DFT results

formula & space group & theory & static k value \\
\hline
LiAlS2 & I-42d & DFT (r2SCAN) & 6.4 \\